Calculated properties

Within r²SCAN+rVV10, Zn(0001)/Sn-terminated 211 MAX-structured Ti2SnC(0001) is found to have an ideal work of separation (W_sep) of 1.13 J m-2, an adhesion energy Wad (capped at twice the metal's surface energy) of 1.13 J m-2, a contact angle of 17.3 deg and an interfacial separation of 2.83 angstrom.
Within r²SCAN with HSE06 band edges, the interface between TlV and a-HfO2 (remark: a learned potential made the glass; doubtful) is found to have a hole Schottky barrier of 3.95 eV.
Within r²SCAN+rVV10 with HSE06 band edges, Pna21 CdP2(110) on R-3 BaSnF6(11-20), fit 2 is found to have a valence-band offset (film minus the substrate) of 6.00 eV and a conduction-band offset (film minus the substrate) of 0.361 eV.
Within r²SCAN+rVV10, P63/mmc Mg(0001) on Fm-3m PaAs(100) is found to have a separation work of 1.22 J m-2, a minimum interfacial distance of 2.69 angstrom and a contact potential Vc of 0.572 eV.
the interface between Pt3Tc and a-SiO2 was studied in r²SCAN with HSE06 band edges (remark: a learned potential made the glass; doubtful), where its hole Schottky barrier equals 4.31 eV.
monoclinic As2Te3(001)/hexagonal Si3N4(10-10) was studied in r²SCAN+rVV10 with HSE06 band edges, where its valence-band offset (film minus the substrate) equals 1.95 eV and its conduction-band offset (film minus the substrate) equals -3.17 eV.
Within r²SCAN+rVV10, cubic GeTe(110)/pyrochlore La2Zr2O7(110) is found to have a separation work of 0.524 J m-2, a minimum interfacial distance of 1.83 angstrom and an interface dipole of 1.31 eV.
Within r²SCAN+rVV10, CaI2 on ZrS2 is found to have an interface binding energy of 9.99 meV/Å^2, an interlayer spacing of 3.57 angstrom and an interface dipole of -0.0892 eV.
Within r²SCAN+rVV10, orthorhombic YSi(001)/anti-bixbyite Mg3P2(110) (remark: this method failed a lab check: work of separation) is found to have a separation work of 1.10 J m-2.
Within r²SCAN, amorphous Mg0.9Hf0.1O1.1 on GaN (remark: a learned potential made the glass) is found to have a gate dielectric density of 3.92 g/cm³ and an optical permittivity of the dielectric of 3.06.
F-43m AlSb(100) on I-42m Cu2CdSiTe4(001) was studied in r²SCAN+rVV10 with HSE06 band edges, where its valence-band offset (film minus the substrate) equals 0.877 eV and its conduction-band offset (film minus the substrate) equals 1.29 eV.
Within a dielectric-dependent hybrid with spin–orbit coupling, KNbO3/CaSnO3 on SrTiO3(001) (remark: this method failed a lab check: barrier for electrons) is found to have a conduction-band offset (second layer minus the first layer) of 1.52 eV.
Pm-3m TmMg(110) on R-3m CaCN2(01-12) was studied in r²SCAN+rVV10 (remark: this method failed a lab check: work of separation), where its separation work equals 1.12 J m-2.
the interface between Ni3Cd and a-SiO2 was studied in r²SCAN (remark: a learned potential made the glass), where its effective work function equals 3.87 eV, its Φm of the separated electrode equals 3.99 eV and its unrelaxed work of adhesion equals 0.343 J m-2.
Within r²SCAN+rVV10, tetragonal ZrO2(001)/cubic PbSe(110), fit 2 is found to have a separation work of 0.636 J m-2, a minimum interfacial distance of 2.47 angstrom and an interface dipole of 0.106 eV.
Within r²SCAN+rVV10 with HSE06 band edges, rhombohedral Bi2Se3(0001)/monoclinic V2O5(001) is found to have a valence-band offset (film minus the substrate) of 2.44 eV and a conduction-band offset (film minus the substrate) of -0.176 eV.